## NiRu2Sc4 (R-3m, no. 166)
DFT (r2SCAN) results
CIELAB lightness: 75
a* value: 0.00
b* (CIELAB color): 4
chroma (C*ab): 4

## CS5Zr4 (C2/m, no. 12)
DFT (r2SCAN) results
CIELAB lightness: 69
a* value: 2
b* (CIELAB color): 4
chroma (C*ab): 5

## BiC2GeZr4 (P-6m2, no. 187)
DFT (r2SCAN) results
CIELAB lightness: 77
a* value: -3
b* (CIELAB color): 5
chroma (C*ab): 6

## CoPtO2 (R-3m)
r2SCAN+U results
CIELAB lightness: 68
a* value: 5
b* (CIELAB color): -7
chroma (C*ab): 8